Computed values

* splitting of adsorbed cyclo[CH(SiI3)CHCHCHCH] into adsorbed Cp and adsorbed SiI3 on the Co/Si-terminated (110) facet of CoSi2: rev-vdW-DF2 Si-C distance in the transition state (breaking bond) 2.36 Å, magnitude of the transition state's imaginary frequency (rigid slab) 171 cm-1, net Bader charge on the adsorbate in the transition state -0.73 e, zero-point correction to the forward barrier -0.06 eV